| formula | symmetry | system | theory | remark | result |
|---|---|---|---|---|---|
| t-HfO2 | - | substitutional magnesium impurity at the hafnium site (MgHf) | DD-RSH-CAM | - | off-center displacement of Mg (charge state +2) 0.30 Å; off-center displacement of Mg (charge state 0) 0.18 Å |
| the reaction SiH3Cl* → SiH2Cl* + H* on Si-terminated IrSi(011) (axes b < a < c) precovered with 10.2 F per nm² | - | 1.57 nm² cell | harmonic transition-state theory on rev-vdW-DF2 | this method missed its lab check on clean surfaces' barriers; the surface itself rearranges; the layer rearranges into a lower form than its reference; an adsorbed state may be short-lived; it may split as it lands; the layer has a lower arrangement that the search missed; the saddle has no imaginary mode on a rigid slab; counts from the reactant's rearranged layer; the top may be too high, as its layer is in a higher form than the reactant's; the search may have missed a lower arrangement of the layer; may include a further rebuilding of the surface; DFT didn't follow the whole path; may be too fast, as any rise to the separated fragments isn't counted | lg(k_fwd/s⁻¹) at 200 °C 9.3; lg(k_fwd/s⁻¹) at 300 °C 9.8; lg(k_fwd/s⁻¹) at 400 °C 10.1 |
| rutile GeO2 | P42/mnm | Cr on Ge's site, charge -1, spin 3/2, about D2h symmetry, nucleus: Ge with 6 O at 1.84 to 1.92 Å, 2.86 Å from the atom with the most spin, mean of 2 alike | r2SCAN on HSE06 geometries | the isotropic part lacks core polarization | isotropic hyperfine coupling A_iso of the ⁷³Ge nucleus -8.35 MHz; b(⁷³Ge) (hyperfine tensor with A∥ = a + 2b) -0.16 MHz |
| rutile SnO2 | - | substitutional nickel impurity at the tin site (NiSn), charge -1, spin 3/2, about D2h symmetry, nucleus: Ni with 6 O at 2.00 to 2.03 Å, part of the defect and with the most spin | PBEsol on HSE06 geometries | not checked against measurements; the ground state is unsure | ⁶¹Ni quadrupole coupling constant -53.3 MHz |